Computed values

| Formula | Symmetry | System | Functional | Calculated minimum vertical band gap [eV] |
|---|---|---|---|---|
| LiIrSe2 | P-3m1 | - | HSE | 1.800 |
| HgSc4As4Se | R3m | +3% uniaxial strain along [11-20], other dimensions held | revPBE0+SOC | 2.737 |
| In2BiSbS6 | Pmn21 | -0.75% biaxial strain in the (100) plane | DFT-LDA | 1.521 |
| YSc2Ga3N6 | P-3m1 | on the lattice of YSc2Al3N6 | RS-DDH | 1.534 |